crystal; space group; method; ρ_0λ along c [10⁻¹⁶ Ω m²]
LaCoGe₃; I4mm; r2SCAN meta-GGA; 17.36